Simulation summary

Crystal, System, Theory, Remark, Result
"AlN(10-10), with one NH2 on each top Al and one H on each top N", "reaction N-H* + AlH3(NEtMe2) → N-AlH2(NEtMe2)* + H2 (first ligand exchange), 0.93 nm² cell", r2SCAN+rVV10, not checked against measurements, "adsorption energy before reaction (negative if bound) -1.01 eV; reaction energy (from the separated reactants to the separated products) -1.01 eV; reaction energy (from the separated reactants to the adsorbed products, before desorption) -1.07 eV; desorption energy of the gaseous product 0.06 eV"
"hydroxylated monoclinic ZrO2(001), with 7.5 bridging OH per nm²", "Zr atom (in C6H18N3Zr; bonded to 3 N, and to 3 O of the surface) of the adsorbed product of the step O-H* + Zr(NMe2)4 → O-Zr(NMe2)3* + HNMe2, coverage 0.93 per nm²", PBEsol ΔSCF on r2SCAN+rVV10 geometries, "its lab check passed, but had no case like this; the product may have lower forms; less sure for a transition metal in a compound", core-level Zr 3d5/2 binding-energy shift (relative to the substrate's own line) -0.94 eV